Simulation summary

* aqueous [Cu(C5HF6O2)(H2O)4]⁺, octahedral, doublet, ligand bound by 2 carbonyl O; ligand, in any protonation state: hexafluoroacetylacetonate: B3LYP-D4/C-PCM with 12 explicit outer waters mean bond length from Cu to the ligand's carbonyl O 1.986 Å, mean bond length from Cu to water 2.202 Å, number of hydrogen bonds donated to the outer waters 8, number of hydrogen bonds accepted from the outer waters 2